Computed values

r2SCAN+rVV10 predicts that InScPb2Br8 [#10] has an electron DOS effective mass of 1.3 m_0, a Nc at room temperature of 3.8e+19 cm⁻³, an energy offset of the second conduction band from the first of 0.17 eV, a hole effective mass of 0.78 m_0, a mdh* of 1.9 m_0 and a 300 K effective density of valence-band states NV of 6.7e+19 cm⁻³.
hybrid DFT (HSE06) predicts that CoCr3P6O24 [#1] has a calculated minimum direct band gap of 0.33 eV.
DFT (r2SCAN) gives KRbTeO3 [#147] an average Bader volume of Rb of 26.7 Å^3, an average Bader volume of K of 19.5 Å^3, an average Bader volume of Te of 24.3 Å^3 and an average Bader volume of O of 19.1 Å^3.
r2SCAN+rVV10 predicts that BaAg2K2Cl6 [#12] has an electron effective mass m* of 0.52 m_0.